{"formula": "Si(100)-(2×1) with the dangling bond of every dimer atom saturated by one Cl", "case": "P atom (in C4H11O3P; bonded to 3 O and C) of reacted BuPO3H2 (bonded to the surface, from which Cl came loose), adsorbate coverage of 0.42 per nm²", "xc": "r²SCAN ΔSCF on r²SCAN+rVV10 geometries", "remark": "not checked against measurements; other products may be lower", "core-level P 2p3/2 binding-energy shift (relative to P bonded to 3 O and C in gaseous BuPO3H2) [eV]": 0.92, "initial-state part of the P 2p3/2 shift (relative to P bonded to 3 O and C in gaseous BuPO3H2) [eV]": 2.58, "final-state (screening) part of the P 2p3/2 shift (relative to P bonded to 3 O and C in gaseous BuPO3H2) [eV]": -1.66}
{"formula": "hydroxylated wurtzite ZnO(0001), with 5.6 bridging OH per nm²", "case": "P atom (bonded to 3 H, and to Zn of the surface) of intact adsorbed PH3, coverage 0.92 per nm²", "xc": "PBEsol ΔSCF on r²SCAN+rVV10 geometries", "remark": "not checked against measurements; the slab has an unscreened polarization field; a bond of the surface opens", "P 2p3/2 core-level shift with respect to P bound to 3 H atoms in gaseous PH3 [eV]": -1.97}